Computed values

* BaCuBSe$_3$ in C2/m, monoclinic, (0 0 1) slab, slab thickness = 21.2 Å: HSE06 hybrid DFT surface energy 0.1 J/m²